Compound  Space group  Case  Method  Remark  Calculated bandgap [eV]
Ti2Pt2In  P4/mbm  -  HSEsol  -  0.0
K$_{2}$MgSnTe$_{4}$(1 0 0) surface  No. 121  4.3 Å thick film  HSE06 hybrid DFT  -  2.5
Pt$_{3}$Cu(11$\bar{2}$0) surface  No. 166  8.2 Å thick film  HSE06 hybrid DFT  -  0.0
Cu$_{2}$GeSSe$_{2}$  No. 44  -  r2SCAN meta-GGA  -  0.0
ordered YGa$_{0.2}$Al$_{0.8}$(1 1 0) surface  No. 123  5.0 Å thick film  HSE06 hybrid DFT  -  0.0
Mn$_{5}$Rh  No. 189  -  HSE06 hybrid DFT  -  0.0
TiGeN2O  Cc  (010) surface, 6.0 Å film  HISS  -  3.8
CsKCd$_{2}$P$_{2}$  No. 164  -  DFT-LDA  doubtful: the gap is so narrow that the bands may be crossed or inverted  0.1
ScAsS  No. 129  -  DFT-LDA  -  0.0
Na2ZnPH  P21/m  (010) surface, 9.9 Å film  DFT (PBEsol)  -  1.7
CaLaCo$_{4}$P$_{4}$(1 0 1) surface  No. 123  3.5 Å thick film  r2SCAN+SOC  -  0.0
ZrIrCu  No. 63  -  vdW-DF3-opt1  -  0.0